Calculated properties

## InGaZnO4 quenched into the amorphous state at 3 K ps⁻¹, In atom (bonded to 6 O; 2.64 Å from the defect) at interstitial H (charge -1; as a hydroxyl; nearest metals Ga at 2.4 Å, Ga at 2.4 Å, In at 2.6 Å, In at 2.7 Å and In at 2.9 Å)
HSE06 on r2SCAN geometries results
remark: such values missed their lab check, which had only other elements; a learned potential made the glass; metals trap two of the electrons, and in HSE06 such forms are almost never as stable as charge +1; the sign means little, as η is near 1
quadrupole coupling C_Q of ¹¹⁵In: -286 MHz

## amorphous oxide with a metal composition of In:Ga:Zn = 10:1:1, In atom (bonded to 5 O; to 6 O without the defect; 2.32 Å from the defect) at an O vacancy holding one H (charge +1; as H on metal; the missing O was bonded to 4 In; nearest metals In at 2.2 Å, In at 2.2 Å, In at 2.3 Å, In at 2.3 Å and In at 3.4 Å)
LAK on r2SCAN geometries results
remark: such values missed their lab check, which had only other elements; a learned potential made the glass
quadrupole coupling C_Q of ¹¹⁵In: 272 MHz

## amorphous oxide with a metal composition of In:Ga:Zn = 2:1:3, In atom (bonded to 5 O; 3.05 Å from the defect) at an O vacancy (charge +2; the missing O was bonded to 1 In, 1 Ga and 2 Zn; nearest metals Zn at 2.1 Å, Zn at 2.2 Å, In at 2.4 Å, Ga at 2.5 Å and In at 3.0 Å)
r2SCAN meta-GGA results
remark: such values missed their lab check, which had only other elements; a learned potential made the glass
quadrupole coupling C_Q of ¹¹⁵In: 167 MHz
field-gradient asymmetry η: 0.82

## amorphous oxide with a metal composition of In:Ga:Zn = 3:1:1, In atom (bonded to 5 O; 2.71 Å from the defect) at an O vacancy (charge +2; the missing O was bonded to 3 In; nearest metals In at 2.2 Å, In at 2.2 Å, In at 2.7 Å, In at 3.4 Å and In at 3.6 Å)
HSE06 on r2SCAN geometries results
remark: such values missed their lab check, which had only other elements; a learned potential made the glass; includes a lasting rearrangement of the glass
quadrupole coupling C_Q of ¹¹⁵In: -253 MHz

## amorphous oxide with a metal composition of In:Ga:Zn = 4:2:3, In atom (bonded to 5 O and 1 H; to 5 O without the defect; 2.26 Å from the defect) at an O vacancy holding two H (charge 0; as two H on metals; the missing O was bonded to 4 In; nearest metals In at 2.1 Å, In at 2.2 Å, In at 2.6 Å, In at 2.6 Å and In at 3.3 Å)
r2SCAN meta-GGA results
remark: such values missed their lab check, which had only other elements; a learned potential made the glass
quadrupole coupling C_Q of ¹¹⁵In: -363 MHz
field-gradient asymmetry η: 0.68

## amorphous In2O3, In atom (bonded to 6 O at 2.11 to 2.37 Å) (the lower in coupling of 2 such), defect-free, quenched sample 3
r2SCAN meta-GGA results
remark: such values missed their lab check, which had only other elements; a learned potential made the glass
quadrupole coupling C_Q of ¹¹⁵In: -210 MHz
field-gradient asymmetry η: 0.81

## amorphous In-Ga oxide (In:Ga = 1:1), In atom (with a share of the trapped electrons; neighbours O at 2.11, 2.19, 2.30 and 2.46 Å; nearest metal In at 2.93 Å; 3.68 Å from the defect) at interstitial H (charge -1; as a hydroxyl; nearest metals Ga at 2.3 Å, In at 2.5 Å, In at 2.7 Å, In at 2.7 Å and In at 2.9 Å)
LAK on r2SCAN geometries results
remark: such values missed their lab check, which had only other elements; a learned potential made the glass; metals trap two of the electrons, and in HSE06 such forms are almost never as stable as charge +1
quadrupole coupling C_Q of ¹¹⁵In: -324 MHz
field-gradient asymmetry η: 0.64

## amorphous InGaO_x (In/Ga = 3/1), In atom (bonded to 7 O at 2.03 to 2.64 Å), sample 2, generated by quenching, no defect introduced
r2SCAN with semicore states results
remark: such values missed their lab check, which had only other elements; a learned potential made the glass
quadrupole coupling C_Q of ¹¹⁵In: -314 MHz

## amorphous oxide with a metal composition of In:Ga:Zn = 1:3:2, In atom (bonded to 5 O; 3.32 Å from the defect) at an O vacancy holding one H (charge +1; as H on metal; the missing O was bonded to 1 In and 2 Ga; nearest metals Ga at 1.9 Å, Ga at 1.9 Å, In at 2.7 Å, Zn at 3.4 Å and In at 3.5 Å)
LAK on r2SCAN geometries results
remark: such values missed their lab check, which had only other elements; a learned potential made the glass
quadrupole coupling C_Q of ¹¹⁵In: -234 MHz

## amorphous In-Zn oxide (In:Zn = 1:1), In atom (bonded to 5 O; 3.97 Å from the defect) at interstitial H (charge -1; as H on metal; nearest metals Zn at 1.7 Å, Zn at 1.8 Å, In at 2.2 Å, Zn at 3.3 Å and Zn at 3.3 Å)
HSE06 on r2SCAN geometries results
remark: such values missed their lab check, which had only other elements; a learned potential made the glass; usually not the lowest form at this charge; includes a lasting rearrangement of the glass
quadrupole coupling C_Q of ¹¹⁵In: -111 MHz

## amorphous InZnO_x (In/Zn = 1/5), In atom (bonded to 5 O; 2.88 Å from the defect) at an O vacancy holding one H (charge +1; as H on metal; the missing O was bonded to 3 In; nearest metals In at 2.1 Å, In at 2.2 Å, In at 2.9 Å, In at 3.5 Å and Zn at 3.6 Å)
LAK on r2SCAN geometries results
remark: such values missed their lab check, which had only other elements; a learned potential made the glass
quadrupole coupling C_Q of ¹¹⁵In: 267 MHz

## amorphous oxide with a metal composition of In:Ga:Zn = 2:1:1, In atom (with a share of the trapped electrons; neighbours O at 2.12, 2.15, 2.18 and 2.29 Å; nearest metal Ga at 2.66 Å; 1.68 Å from the defect) at an O vacancy holding one H (charge -1; as H on metal; the missing O was bonded to 3 In and 1 Zn; nearest metals Ga at 1.6 Å, In at 1.7 Å, In at 2.4 Å, Zn at 3.0 Å and In at 3.6 Å)
HSE06 on r2SCAN geometries results
remark: such values missed their lab check, which had only other elements; a learned potential made the glass; metals trap two of the electrons, and in HSE06 such forms are almost never as stable as charge +1
quadrupole coupling C_Q of ¹¹⁵In: -223 MHz
field-gradient asymmetry η: 0.52

## amorphous oxide with a metal composition of In:Ga:Zn = 4:1:1, In atom (bonded to 4 O; to 6 O without the defect; 2.55 Å from the defect) at an O vacancy holding one H (charge -1; as H on metal; the missing O was bonded to 3 In and 1 Ga; nearest metals In at 1.6 Å, In at 1.7 Å, In at 2.5 Å, In at 3.3 Å and In at 3.4 Å)
HSE06 on r2SCAN geometries results
remark: such values missed their lab check, which had only other elements; a learned potential made the glass; it may ionize in a larger cell; metals trap two of the electrons, and in HSE06 such forms are almost never as stable as charge +1
quadrupole coupling C_Q of ¹¹⁵In: 232 MHz

## amorphous In-Ga-Zn oxide (In:Ga:Zn = 2:2:1), In atom (bonded to 5 O; 2.81 Å from the defect) at interstitial H (charge +1; as a hydroxyl; nearest metals In at 2.6 Å, In at 2.8 Å, In at 2.9 Å, In at 3.0 Å and Ga at 3.1 Å)
HSE06 on r2SCAN geometries results
remark: such values missed their lab check, which had only other elements; a learned potential made the glass
quadrupole coupling C_Q of ¹¹⁵In: 169 MHz

## amorphous oxide with a metal composition of In:Ga:Zn = 1:2:1, In atom (with a share of the trapped electrons; neighbours O at 2.12, 2.15, 2.19 and 2.29 Å; nearest metal Ga at 2.53 Å; 1.76 Å from the defect) at an O vacancy holding one H (charge -1; as H on metal; the missing O was bonded to 1 In, 2 Ga and 1 Zn; nearest metals Ga at 1.6 Å, In at 1.8 Å, Ga at 2.1 Å, Zn at 2.6 Å and Zn at 3.6 Å)
r2SCAN meta-GGA results
remark: such values missed their lab check, which had only other elements; a learned potential made the glass; metals trap two of the electrons, and in HSE06 such forms are almost never as stable as charge +1
quadrupole coupling C_Q of ¹¹⁵In: -258 MHz
field-gradient asymmetry η: 0.79

## amorphous oxide with a metal composition of In:Ga:Zn = 5:1:6, In atom (bonded to 6 O at 2.14 to 2.26 Å), sample 4, generated by quenching, no defect introduced
HSE06 on r2SCAN geometries results
remark: such values missed their lab check, which had only other elements; a learned potential made the glass
quadrupole coupling C_Q of ¹¹⁵In: 137 MHz

## amorphous InGaO_x (In/Ga = 2/1), In atom (bonded to 6 O; 3.53 Å from the defect) at an O vacancy holding one H (charge -1; as H on metal; the missing O was bonded to 2 In and 1 Ga; nearest metals In at 1.4 Å, In at 1.9 Å, Ga at 2.2 Å, In at 3.4 Å and In at 3.4 Å)
LAK on r2SCAN geometries results
remark: such values missed their lab check, which had only other elements; a learned potential made the glass; metals trap two of the electrons, and in HSE06 such forms are almost never as stable as charge +1
quadrupole coupling C_Q of ¹¹⁵In: -88 MHz

## amorphous oxide with a metal composition of In:Ga:Zn = 3:2:1, In atom (bonded to 5 O at 2.00 to 2.58 Å), sample 1, generated by quenching, no defect introduced
LAK on r2SCAN geometries results
remark: such values missed their lab check, which had only other elements; a learned potential made the glass
quadrupole coupling C_Q of ¹¹⁵In: -338 MHz

## amorphous oxide with a metal composition of In:Ga:Zn = 1:1:2, In atom (bonded to 5 O; 3.27 Å from the defect) at interstitial H (charge -1; as H on metal; nearest metals Zn at 1.5 Å, In at 2.0 Å, In at 3.3 Å, Zn at 3.6 Å and In at 3.7 Å)
r2SCAN meta-GGA results
remark: such values missed their lab check, which had only other elements; a learned potential made the glass; usually not the lowest form at this charge; includes a lasting rearrangement of the glass; the sign means little, as η is near 1
quadrupole coupling C_Q of ¹¹⁵In: 124 MHz
field-gradient asymmetry η: 0.93

## amorphous oxide with a metal composition of In:Ga:Zn = 3:1:2, In atom (bonded to 6 O at 2.09 to 2.32 Å), sample 7, generated by quenching, no defect introduced
LAK on r2SCAN geometries results
remark: such values missed their lab check, which had only other elements; a learned potential made the glass
quadrupole coupling C_Q of ¹¹⁵In: 232 MHz

## amorphous In-Zn oxide (In:Zn = 2:1), In atom (bonded to 5 O; 2.99 Å from the defect) at an O vacancy holding one H (charge +1; as H on metal; the missing O was bonded to 4 In; nearest metals In at 2.1 Å, In at 2.2 Å, In at 2.6 Å, In at 3.0 Å and In at 3.5 Å)
LAK on r2SCAN geometries results
remark: such values missed their lab check, which had only other elements; a learned potential made the glass
quadrupole coupling C_Q of ¹¹⁵In: -264 MHz

## amorphous In-Ga-Zn oxide (In:Ga:Zn = 5:1:3), In atom (with a share of the trapped electrons; neighbours O at 2.12, 2.23, 2.25, 2.25 and 2.29 Å; nearest metal Zn at 3.07 Å; 2.61 Å from the defect) at interstitial H (charge -1; as a hydroxyl; nearest metals In at 2.5 Å, In at 2.6 Å, In at 2.6 Å, In at 2.7 Å and Zn at 3.4 Å)
r2SCAN meta-GGA results
remark: such values missed their lab check, which had only other elements; a learned potential made the glass; it may ionize in a larger cell; metals trap two of the electrons, and in HSE06 such forms are almost never as stable as charge +1; includes a lasting rearrangement of the glass; the sign means little, as η is near 1
quadrupole coupling C_Q of ¹¹⁵In: 121 MHz
field-gradient asymmetry η: 0.95